Simulation summary

reaction ZrCl4* → ZrCl3* + Cl* on Si-terminated ZrSi2(021) (axes c < a < b) / r²SCAN+rVV10//rev-vdW-DF2 (remark: this method puts whole depositions too far uphill) / reaction energy E_rxn, non-interacting separate adsorbates -0.80 eV
(0001) surface of graphite, one impact of a neutral 48 eV Ar atom, incident along the normal, aimed at a point 0.1 Å from the highest C atom, on a line that passes 0.10 Å from C at the top and 1.36 Å from C at the top, slab at 0 K, at the moment of the greatest force on the projectile / PBEsol on r²SCAN geometries (remark: not checked against measurements; one trajectory, not a mean) / potential energy change ΔE_pot from the resting slab and far-off projectile 20.77 eV
3C-SiC (F-43m), N on C's site, charge +1, no free-carrier scattering, 1e20 defects/cm³ / HSE06 (partly with r²SCAN force constants) + T-matrix and Boltzmann transport (remark: the same calculation in r2SCAN missed its lab check on dopants that give free carriers; the defect's scattering is probably a little low; the change in the bonds probably reaches beyond the atoms calculated) / thermal conductivity (lattice part, 200 K) 953 W m⁻¹ K⁻¹ / thermal conductivity (lattice part, 400 K) 353 W m⁻¹ K⁻¹ / thermal conductivity (lattice part, 600 K) 216 W m⁻¹ K⁻¹
HfZrO4 (P21), Si on Zr's site, an ordered alloy / DD-RSH-CAM (remark: a charge may not be stable) / (0/−) acceptor level above the valence band 5.56 eV / (0/−) acceptor level below the conduction band 1.18 eV / (−/2−) double acceptor level above the valence band 5.63 eV / (−/2−) double acceptor level below the conduction band 1.11 eV
single Mo adatom at a close-packed Mo(110) step with Ni occupying half of the edge sites in alternation / transition-state theory on PBEsol (remark: the same calculation in r2SCAN+rVV10 missed its lab check on barriers; the adatom is metastable, as it's lower once it enters or rearranges the surface; the added element's arrangement is assumed; the prefactor is assumed, and may be tenfold off) / step-down hop rate per path at 25 °C 3.2e-09 s⁻¹ / step-down hop rate per path at 100 °C 4.9e-05 s⁻¹ / step-down hop rate per path at 250 °C 2.9 s⁻¹ / step-down hop rate per path at 400 °C 1300 s⁻¹
pristine am-InGaZnO4 surface, In atom (in C4H10In; bonded to 2 C, and to 2 O of the surface) of reacted InEt3 (split into C4H10In (on O) and C2H5 (on In)), coverage 0.86 per nm² / PBEsol ΔSCF on r²SCAN+rVV10 geometries (remark: its lab check passed, but had no case like this; one small patch, and a learned potential made the glass; its calibration, in a metal, may not carry over; other products may be lower) / In 3d5/2 binding energy (referenced to the vacuum level of the adsorbate-free surface, calibrated to one measured line) 450.05 eV
a free-standing (010) film of 6 cation layers cut from monoclinic (P21/c) HfO2, with 2 NH3 taken up on each face per 26 Å² cell / r²SCAN+rVV10 (remark: not checked against measurements) / average M–NH2 bond length for surface NH2 coordinated to 2 cations 2.23 angstrom / average q_Bader of surface NH2 bound to 2 cations -0.61 e / average M–NH3 bond length for surface NH3 coordinated to 1 cation 2.41 angstrom / average Bader charge of surface NH3 bonded to 1 cation 0.06 e / average bond length of 2-fold coordinated surface O 2.02 angstrom / average Bader charge of 2-fold coordinated surface O -1.28 e
Co(CO)3 on the mixed cobalt/silicon-terminated CoSi (100) surface / optB88-vdW//rev-vdW-DF2 (remark: the same calculation in rev-vdW-DF2 missed its lab check; some starts fell apart, so it may be short-lived) / energy of formation from Co(s), CH4(g), H2O(g) and H2(g) 3.28 eV
amorphous ternary oxide containing gallium and zinc in a mole ratio of 1 to 5, H atom (neighbours Ga at 1.70 Å (which has 3 O), Ga at 1.73 Å (3 O); nearest O at 2.65 and 2.68 Å) at an O vacancy holding one H (charge 0; as H on metal; the missing O was bonded to 2 Ga and 1 Zn; nearest metals Ga at 1.9 Å, Ga at 2.0 Å, Ga at 2.5 Å, Zn at 2.5 Å and Zn at 3.1 Å) / r2SCAN (remark: not checked against measurements; a learned potential made the glass; this form is never the stable one in HSE06) / isotropic hyperfine constant A_iso of ¹H 23.3 MHz / A_min(¹H) (hyperfine principal value of smallest magnitude) 20.1 MHz / middle eigenvalue of the ¹H hyperfine matrix (ordered by magnitude) 21.1 MHz / largest-magnitude principal value of the ¹H hyperfine tensor 28.7 MHz
β-Si3N4 (P63/m), interstitial O next to interstitial O, in its lowest form at each charge / HSE06 (remark: the supercell may bias an open shell's anisotropy; not checked against measurements) / defect level E(-1/-2) − Ev, hydrostatic strain with ΔV/V₀ = -1.5% 2.478 eV / defect level E(-1/-2) − Ev, hydrostatic strain with ΔV/V₀ = +1.5% 2.484 eV / (-1/-2) charge transition level above the VBM at -2% biaxial strain in the (001) plane 2.437 eV / (-1/-2) charge transition level above the VBM at +2% biaxial strain in the (001) plane 2.461 eV / CTL (-1/-2) from the valence band edge at -1% strain, [100] uniaxial loading, most favourable orientation 2.458 eV / CTL (-1/-2) from the valence band edge at +1% strain, [100] uniaxial loading, most favourable orientation 2.459 eV
Ruddlesden-Popper Sr2TiO4 with 1 Sr replaced by La and 1 Ti replaced by Al per 4 formula units, lowest arrangement found, stress-free, space group Pmm2, the ideal Ruddlesden-Popper cell's axes a ≤ b / PBEsol on r²SCAN+rVV10 geometries (remark: not checked against measurements) / mean Born effective charge Z*aa of O -2.76 e / mean Born charge of oxygen in the b direction -2.76 e / average Born effective charge of O along the c axis -2.58 e
a-SiO2 with an OH site density of 4.1 sites/nm², reaction O-[C3H9Si]* + Ru(EtCp)2 → O-Ru(EtCp)* + [C3H9Si]EtCp (Ru(EtCp)2 = bis(ethylcyclopentadienyl)ruthenium) at a full inhibitor layer of hexamethyldisilazane (bound by SiMe3(NHSiMe3) + H* → SiC3H9* + SiC3H11N; 2.8 per nm²), less one molecule per cell,, 1.45 nm² cell / rev-vdW-DF2//r²SCAN+rVV10 (remark: not checked against measurements; one patch of a glass that a learned potential made; the separated products may be too high; the slab has a lower form) / overall energy change of reaction from isolated reactants to isolated products 3.41 eV
Si–N scission by HF2⁻(aq) at Si(NH2)2-NH in cyclo-Si(NH2)2NH(SiH2NH)2 (Si3N4 cluster model), 3 further explicit waters, etchant at 1 mol/L, associative path / LC-ωPBE-D3(BJ)/SMD//B3LYP-D4 (remark: this method missed its lab check) / ΔG(separated reactants → product complex) at 25 °C -53.7 kJ mol⁻¹
Hf occupying a single Si vacancy 1.4 Å below the MnP-type RhSi(011) surface with Si termination, axes b < a < c / rev-vdW-DF2 (remark: a whole plane shifted sideways, so it may depend on the slab's size) / z(Hf) − z(top atoms of clean surface) -1.52 angstrom / off-site displacement of Hf 0.57 angstrom / Hf–Rh nearest-neighbour distance 2.54 angstrom / Hf–Si nearest-neighbour distance 2.79 angstrom / Bader charge on Hf 1.54 e / maximum relaxation distance of any host atom 0.61 angstrom
dissociative electron capture by gaseous InCl(AsH3) to give In(AsH3)⁻ and atomic chlorine / PBE0-D3(BJ)//ωB97X-D3(BJ) (remark: not checked against measurements) / Eth (thermochemical, 0 K) 3.93 eV
cubic yttrium oxide, P interstitial, in the growth that favours it most, with chemical potentials relative to the elements of -0.07 eV for P / r²SCAN with HSE06 band edges (remark: a lower state may be missing; not checked against measurements) / ΔEf(q = +2) with the Fermi energy at the VBM -1.99 eV / ΔEf(q = +1) with the Fermi energy at the VBM 0.68 eV / ΔEf(q = 0) with the Fermi energy at the VBM 4.66 eV / ΔEf(q = -1) with the Fermi energy at the VBM 7.99 eV / ΔEf(q = -2) with the Fermi energy at the VBM 12.41 eV / ΔEf(q = -3) with the Fermi energy at the VBM 16.13 eV
bare C54-phase TiSi2(001), surface Si atom (bonded to Si and 4 Ti, and to Al of the adsorbate; 0.2 Å below the adsorbate-free surface's top heavy atom) beside reacted AlMe2Cl (inserted into a surface bond), coverage 0.64 per nm² / PBEsol ΔSCF on r²SCAN+rVV10 geometries (remark: its lab check passed, but had no case like this; the thin slab distorts; the surface is metastable, as it has a lower form; other products may be lower) / Si 2p3/2 core-level binding energy (CLBE, Fermi-level reference, aligned to one measured peak) 99.05 eV / EB(Si 2p3/2) − EB(substrate Si 2p3/2) -0.11 eV
gas-phase dissociation ScH(OMe)2 → ScH(OMe) + OCH3 / ωB97M-V//ωB97X-D3(BJ) (remark: not checked against measurements) / BDE(0 K) 5.00 eV
single gas-phase pair of neutral Si and W atoms, lowest electronic state found, head-on collision, by centre-of-mass energy / scalar-relativistic Hartree-Fock (remark: not checked against measurements; lacks spin-orbit coupling, which matters here) / distance of closest approach at 1 eV 1.980 angstrom / distance of closest approach at 3 eV 1.824 angstrom / distance of closest approach at 10 eV 1.583 angstrom / distance of closest approach at 30 eV 1.327 angstrom / distance of closest approach at 100 eV 1.048 angstrom
D022 titanium trialuminide (I4/mmm, no. 139), r2SCAN structure / r2SCAN / (ρ₀λ)_a, constant mean free path 14.0 ×10⁻¹⁶ Ω m² / c-axis ρ₀λ figure of merit in the constant-mean-free-path approximation 15.1 ×10⁻¹⁶ Ω m² / product of bulk resistivity and electron mean free path ρ0λ (constant λ, conductivity averaged over directions) 14.3 ×10⁻¹⁶ Ω m²
the gas-phase dissociative electron attachment e⁻ + ZnCl(dmp) → Zn(dmp)⁻ (rearranged) + Cl, dmp: 3-dimethylaminopropyl / PBE0-D3(BJ)//ωB97X-D3(BJ) (remark: not checked against measurements) / Eth (thermochemical, 0 K) 4.38 eV
purple plague (Fm-3m, no. 225), cleavage along the (100) plane, fluorite-type structure, with a stepped cut in a cell of 4.25 × 8.49 Å / r2SCAN (remark: not checked against measurements) / work of cleavage into two relaxed surfaces with the energetically most favourable structure found at the r2SCAN level 3.13 J/m2
the gas-phase abstraction SiH3N(CH3)2 + CH3 → SiH3N(CH2)(CH3) + CH4 / transition-state theory with Eckart tunneling on ωB97M-V//ωB97X-D3(BJ) / log₁₀[k∞(100 °C)/(cm³ molec⁻¹ s⁻¹)] -17.6 / log₁₀[k∞(200 °C)/(cm³ molec⁻¹ s⁻¹)] -16.7 / log₁₀[k∞(300 °C)/(cm³ molec⁻¹ s⁻¹)] -16.0 / log₁₀[k∞(400 °C)/(cm³ molec⁻¹ s⁻¹)] -15.5
unsupported 8-cation-layer (111) slab cleaved from ferroelectric o-ZrO2 (Pca21), polar axis c, bare / r²SCAN+rVV10 (remark: not checked against measurements; includes the effect of the field from its faces' net charge) / slab energy in excess of the bulk crystal divided by the total area of both surfaces 1.681 J/m2 / energy with respect to the bulk monoclinic (P21/c) phase 334.8 meV per cation
rutile-type TiO2 with 1 Y and 1 V substituted on the Ti sublattice per 8-formula-unit cell, lowest arrangement found, stress-free, space group Cm / PBEsol (remark: not checked against measurements; functionals give different forms of the rutile cell) / lowest optical phonon frequency at q = 0 (24-atom cell, no non-analytic correction) 52 cm^-1 / highest Γ-point optical phonon frequency (24-atom cell, without LO-TO splitting) 853 cm^-1
O_i in a-In-Ga-Zn-O (In:Ga:Zn = 3:1:1), at a site where it rests at charge 0 as a peroxide ion, with O bonded to In at 2.16 Å, In at 2.26 Å, In at 2.42 Å, and O bonded to In at 2.23 Å, In at 2.30 Å, In at 2.35 Å / DD-PBE0 (remark: a learned potential made the glass; not checked against measurements, and a related check on crystals missed; one site in one model) / (0/2−) transition level below the conduction band 0.76 eV / (0/2−) transition level above the valence band 2.32 eV
the gas-phase dissociative electron attachment e⁻ + SnF2Br2 → SnFBr2⁻ + F / r²SCAN-D4//ωB97X-D3(BJ) (remark: not checked against measurements) / Eth (thermochemical, 0 K) 0.56 eV
Cu2O(100) with 5.6 bridging OH per nm² (a model of copper's native oxide), reaction O-H* + HfCl4 → O-HfCl3* + HCl at a full inhibitor layer of acetic acid (bound by AcOH + OH* → C2H3O2* + H2O; 5.6 per nm²), less one molecule per cell,, 1.43 nm² cell, gas at 10 Pa / transition-state theory on optB88-vdW//r²SCAN+rVV10 (remark: not checked against measurements; an unconfirmed saddle; with estimated vibrations) / Ea(from adsorbed state, 250 °C) in the Arrhenius rate law 1.30 eV / log10 of the surface reaction rate constant relative to the adsorbed state, k in s⁻¹, T = 250 °C 0.6 / log10 of the reaction probability at 250 °C -1.0
tetragonal rutile tin dioxide, Mg substituting for Sn, in its lowest form at each charge / HSEsol (remark: not checked against measurements) / (0/−) acceptor level above the valence band 0.86 eV / d(ET − EV)/dp, 0/-1 level -2 meV/GPa / ∂(E_CBM − ε(0/-1))/∂P 56 meV/GPa
P on Se's site in free-standing monolayer 1T-ZrSe2 / HSE06 (remark: depends on the cell's size; not checked against measurements) / formation energy when neutral (from black P and solid Se) 2.41 eV
B2Ir3Lu (P6/mmm, no. 191), (11-20) top surface, current along [0001], single crystal with fully diffuse surfaces / RPBE + a Boltzmann size-effect model (remark: not checked against measurements; its bulk resistivity comes from a calculation that missed its lab check; the phonons aren't converged; the lattice has imaginary phonons at 295 K in one or more functionals) / ρ(295 K) of a square wire, w = h = 5 nm 35.9 micro-ohm cm / ρ(295 K) of a square wire, w = h = 10 nm 32.2 micro-ohm cm / ρ(295 K) of a square wire, w = h = 20 nm 30.4 micro-ohm cm
AlN2Ti (I4_1/amd, no. 141), one F atom captured by the Al monovacancy, F next to 1 Al and 2 Ti and 4 N, one Ti atom moved from its own site to a site of Al, including the vacancy's formation, F taken from F2 gas, removed Al referred to the pure element / r²SCAN+rVV10 on rescaled r²SCAN geometries (remark: not checked against measurements) / E_sol (no ZPE) 1.51 eV / E_sol incl. r2SCAN ZPE 1.55 eV